rhombohedral aluminum(III) oxide (space group R$\bar{3}$c), decohesion at a (01$\bar{1}$2) layer of interstitial hydrogen atoms, corundum phase, H areal density 8.2 nm⁻² or 2 per in-plane primitive cell, neutral supercell, cut across a 1.35 Å interlayer spacing, O termination on both sides
functional: PBEsol on rescaled r2SCAN geometries
remark: not checked against measurements
W$_{sep}$(with H) − W$_{sep}$(pure) per H atom for rigid cleavage: -0.78 eV
peak cohesive stress in unrelaxed cleavage, approximated by the stress at r2SCAN's peak-stress opening: 31.8 GPa
relative change in cohesive strength vs. the pure crystal (estimated at the r2SCAN peak-stress separation): -20.7 %

hexagonal cobalt metal (space group P6$_{3}$/mmc), decohesion at a (0001) layer of interstitial hydrogen atoms, 1 H per 3 primitive in-plane unit cells (planar density 6.37 × 10¹⁴ cm⁻²), electrically neutral cell, fracture plane between layers initially 1.98 Å apart
functional: RPBE on rescaled PBEsol geometries
remark: not checked against measurements
W$_{sep}$(with H) − W$_{sep}$(pure) per H atom for rigid cleavage: -0.66 eV
peak tensile stress in unrelaxed cleavage, approximated by the stress at PBEsol's peak-stress opening: 26.7 GPa
estimated change in peak cohesive stress (σ$_{max}$ − σ$_{max}$,pure)/σ$_{max}$,pure at the PBEsol peak-traction opening: -7.7 %

cubic aluminium (space group Fm$\bar{3}$m), decohesion at a (111) layer of interstitial hydrogen atoms, 1 H per 2 primitive in-plane unit cells (planar density 7.26 × 10¹⁴ cm⁻²), electrically neutral cell, fracture plane between layers initially 2.30 Å apart
functional: DFT (r2SCAN)
remark: not checked against measurements
W$_{sep}$(with H) − W$_{sep}$(pure) per H atom for rigid cleavage: -0.55 eV
critical cleavage stress σ$_{c}$ for rigid separation: 8.68 GPa
peak traction change Δσ$_{max}$/σ$_{max}$,0 relative to the pure crystal: -36.0 %

cubic elemental silicon (space group Fd$\bar{3}$m), decohesion at a (111) layer of interstitial hydrogen atoms, 1 H per 2 primitive in-plane unit cells (planar density 3.9 × 10¹⁴ cm⁻²), electrically neutral cell, fracture plane between layers initially 2.36 Å apart
functional: r2SCAN+rVV10 on r2SCAN geometries
remark: not checked against measurements
W$_{sep}$(with H) − W$_{sep}$(pure) per H atom for rigid cleavage: -2.29 eV
peak cohesive stress in unrelaxed cleavage, approximated by the stress at r2SCAN's peak-stress opening: 13.6 GPa
relative change in cohesive strength vs. the pure crystal (estimated at the r2SCAN peak-stress separation): -40.3 %

cubic indium monophosphide (space group F$\bar{4}$3m), decohesion at a (110) layer of interstitial hydrogen atoms, 4.05 H/nm² (1 per primitive 2D cell) in the cleavage plane, charge-neutral cell, interlayer spacing of 2.09 Å at the cut, both faces terminated by In and P
functional: DFT (r2SCAN)
remark: not checked against measurements
W$_{sep}$(with H) − W$_{sep}$(pure) per H atom for rigid cleavage: -1.01 eV
critical cleavage stress σ$_{c}$ for rigid separation: 11.5 GPa
peak traction change Δσ$_{max}$/σ$_{max}$,0 relative to the pure crystal: -20.5 %